crystal & symmetry & theory & result \\
\hline
rhombohedral ScInO$_{3}$ & R$\bar{3}$, no. 148 & r2SCAN & B/G 2.37; P-wave velocity V$_{P}$ 7.12 km/s; v$_{t}$ 3.70 km/s; average elastic wave velocity v$_{m}$ 4.14 km/s; Debye temp. 535 K; glass limit of κ$_{lat}$ 1.5 W/mK \\
cubic Mg$_{6}$CoO$_{8}$ & Fm$\bar{3}$m, no. 225 & r2SCAN+U shifted to the HSE06 gap & static refractive index n(0) 1.92; clamped-ion dielectric permittivity ε(∞) 3.69; refractive index at 589 nm 2.00; Abbe number V$_{d}$ 15; E$_{onset}$ (direct absorption, α = 1/μm) 3.56 eV; calculated offset of the absorption onset above the band gap 0.13 eV \\
Na2RuNbO6 & P21/c & r2SCAN & enthalpy of formation -2.06 eV per atom \\
BaCuScS3 & Cmcm & r2SCAN & barium electric field gradient (V$_{zz}$) 4.55 ×10²¹ V/m²; EFG asymmetry (Ba) 0.76; Ba quadrupolar coupling constant C$_{Q}$ (absolute value) 25.9 MHz; position of the highest-frequency peak in the barium NQR spectrum 14.2 MHz; copper electric field gradient (V$_{zz}$) -0.82 ×10²¹ V/m²; EFG asymmetry (Cu) 0.36 \\
cubic Cd$_{4}$TeSe$_{3}$ & P$\bar{4}$3m, no. 215 & r2SCAN+rVV10 & electron density-of-states effective mass 0.094 m_0; 300 K effective density of conduction-band states N$_{C}$ 7.2e+17 cm^-3; ΔE to next CB 2.21 eV; effective mass of a hole (m*$_{h}$) 0.72 m_0; valence-band density-of-states effective mass 2.0 m_0; effective density of states at the valence band edge at 300 K 7e+19 cm^-3 \\
trigonal CsAgSnCl$_{6}$ & P312, no. 149 & r2SCAN+SOC & r2SCAN band gap with spin-orbit coupling 2.23 eV \\
tetragonal La$_{4}$ScZn & P4/mmm, no. 123 & r2SCAN & lanthanum 5d density of states at the Fermi energy per eV per lanthanum atom 0.99; lanthanum 4f density of states at the Fermi energy per eV per lanthanum atom 0.11; scandium 3d density of states at the Fermi energy per eV per scandium atom 0.95; zinc 3d density of states at the Fermi energy per eV per zinc atom 0.014 \\
tetragonal Mn$_{3}$Pt$_{12}$Zn & P4/mmm, no. 123 & r2SCAN & net magnetic moment μ 0.85 Bohr magnetons per atom \\
trigonal BaCaAu$_{2}$Ga$_{2}$ & P$\bar{3}$m1, no. 164 & r2SCAN & unscreened plasma frequency 4.39 eV; Fermi velocity v$_{F}$ (rms) 5.05 ×10⁵ m/s; ρ·λ 15.2 ×10⁻¹⁶ Ω m²; minimum plasma frequency 1.44 eV; maximum plasma energy ħω_p 5.28 eV; figure of merit ρλ along the optimal transport axis 10.7 ×10⁻¹⁶ Ω m² \\
Ru₂FrO₈ & R3̄m, rhombohedral & r2SCAN & N(E$_{F}$) with SOC 0.66 per eV per atom \\
hexagonal ScNi$_{7}$ & P$\bar{6}$m2, no. 187 & r2SCAN & enthalpy of formation -0.10 eV per atom \\
TlCoF5 & C2/c & HSE06 & size of the largest magnetic moment inside any cobalt atomic sphere 2.64 μ_B \\